DFT results

## orthorhombic LaBeC5 (#38)
r²SCAN results
magnetic moment: 0.0 Bohr magnetons per atom

## tetragonal Pd3AuTl2Se (#129)
phonons alone in r²SCAN, at 300 K results
r2SCAN electron mean free path at 300 K: 3.7 nm

## monoclinic Ag3TeI (#9)
r²SCAN+rVV10 results
heat of formation: -0.1 eV atom⁻¹

## rhombohedral barium monoxide (BaO) (#160)
r²SCAN results
magnetic moment: 0.0 Bohr magnetons per atom

## monoclinic Ag2BeCl6 (#5)
r²SCAN+rVV10 results
magnetic moment: 0.0 Bohr magnetons per atom

## tetragonal BaZnAsH (#129)
r²SCAN results
heat of formation: -0.8 eV atom⁻¹

## rhombohedral Sn3Te2I2 (#166)
r²SCAN+rVV10 results
electron effective mass for density of states calculations: 0.31 m_e
electron effective mass in the lightest direction: 0.22 m_e
electron effective mass in the heaviest direction: 1.03 m_e
energy separation to the next conduction band at the CBM: 0.30 eV
DOS effective mass md* for holes: 0.20 m_e
smallest principal effective mass of holes: 0.13 m_e

## ZrTe3 (P21/m)
r²SCAN+D4 results
exfoliation energy (E_exf): 18.5 meV/Å^2

## TlI (Cmcm)
r²SCAN+rVV10 results
maximum eigenvalue of the hole effective-mass tensor: 1.97 m_e
splitting between the top two valence bands at the VBM: 0.31 eV
smallest splitting between the lowest and next conduction bands near the conduction band minimum: 0.31 eV
minimum energy spacing between the highest and second-highest valence bands near the band edge: 0.00 eV

## hexagonal CaTl2 (#194)
r²SCAN results
volume: 29 Å^3/atom

## TiMoH3 (P4/nmm)
r²SCAN results
heat of formation: -0.3 eV atom⁻¹

## tetragonal Li2SbBr4 (#139)
r²SCAN+rVV10, from the optical spectrum results
conduction-electron plasma energy: 4.25 eV

## triclinic Sc(N3)Cl2 (#2)
r²SCAN+rVV10 results
volume: 19 Å^3/atom

## trigonal CsBa2AsH2 (#164)
r²SCAN+D3 results
heat of formation: -0.8 eV atom⁻¹

## zinc(II) selenide (ZnSe)
r²SCAN+rVV10 results
magnetic moment: 0.0 Bohr magnetons per atom

## cubic LiSnSb (#216)
LDA results
heat of formation: -0.3 eV atom⁻¹